Simulation summary

CaMgGe2Si2 in R3m; DFT-PBEsol; computed band gap: 0.0 eV
tetragonal RuPt<sub>2</sub>Ni in #123, ε_[110] = -2.4%, uniaxial; DFT-PBE; computed band gap: 0.0 eV